Task: estimate the r2SCAN result for Zr2Mn3Ni (space group R-3m, no. 166).
Answer: plasma frequency 3.18 eV, rms Fermi velocity 3.39 ×10⁵ m/s, resistivity times mean free path 18.2 ×10⁻¹⁶ Ω m², lowest plasma frequency 3.06 eV, highest plasma frequency 3.40 eV and resistivity times mean free path along best axis 16.9 ×10⁻¹⁶ Ω m²

Q: What does r2SCAN+U give for CrTi(PO4)3 (space group P1, no. 1)?
A: The density is 2.93 g/cm³.

Q: What does r2SCAN+rVV10 give for BaAgPuTe3 (space group Cmcm, no. 63)?
A: The band centre from the valence band top (filled shells, Pu 5f) is -1.13 eV, the electrons per atom (filled shells, Te 5s) is 1.7, the band centre from the valence band top (filled shells, Te 5s) is -11.05 eV, the electrons per atom (filled shells, Te 5p) is 4.8 and the band centre from the valence band top (filled shells, Te 5p) is -2.56 eV.

Q: What does r2SCAN give for SrMgGe (space group P-62m, no. 189)?
A: The mean Bader basin volume (Sr) is 20.3 Å³, the mean Bader basin volume (Mg) is 9.8 Å³ and the mean Bader basin volume (Ge) is 47.5 Å³.

Task: estimate the r2SCAN+rVV10 result for the 119Sn Mössbauer resonance in MnInSn2Se4 (space group P2/m, no. 10).
Answer: mean isomer shift against CaSnO3 or SnO2 3.71 mm/s

Q: What does r2SCAN+rVV10 give for La2PS (space group Pmmn)?
A: The reflectance (450 nm) is 27 %, the reflectance (550 nm) is 22 %, the reflectance (633 nm) is 14 % and the reflectance (650 nm) is 12 %.

Task: estimate the r2SCAN result for Ce4O4S3 (space group Pbam, no. 55).
Answer: interband ε2 (0.5 eV) 3.6, interband ε2 (0.75 eV) 1.7, interband ε2 (1 eV) 0.77, interband ε2 (1.25 eV) 0.08, interband ε2 (1.5 eV) 0.38 and interband ε2 (2 eV) 2.2

Task: estimate the r2SCAN+U result for Ce4NbO10 (space group R-3m, no. 166).
Answer: electrons per atom (filled shells, Ce 5d) 1.3, band centre from the Fermi level (filled shells, Ce 5d) -4.86 eV, electrons per atom (filled shells, Ce 4f) 0.9, band centre from the Fermi level (filled shells, Ce 4f) -2.55 eV, electrons per atom (filled shells, Nb 4d) 2.5 and band centre from the Fermi level (filled shells, Nb 4d) -5.50 eV

Q: What does r2SCAN give for Hf5ZrIn6 (space group Cmmm)?
A: The mean Bader basin volume (Hf) is 18.6 Å³, the mean Bader basin volume (Zr) is 17.9 Å³ and the mean Bader basin volume (In) is 24.4 Å³.

Q: What does r2SCAN give for Ba4Ag2Ga (space group R-3m)?
A: The states at the Fermi level per eV per atom of its element (Ba 5d) is 0.58, the states at the Fermi level per eV per atom of its element (Ag 4d) is 0.029, the states at the Fermi level per eV per atom of its element (Ga 4s) is 0.017 and the states at the Fermi level per eV per atom of its element (Ga 4p) is 1.34.

Q: What does r2SCAN give for MgNb2Se4 (space group C2/m, no. 12)?
A: The nearest neighbours (Nb–Se) is 2.59 Å and the nearest neighbours (Mg–Se) is 2.67 Å.

Q: What does HSE06 give for La2Sc2Ge2C (space group I4/mmm, no. 139)?
A: The calculated band gap is 0.00 eV.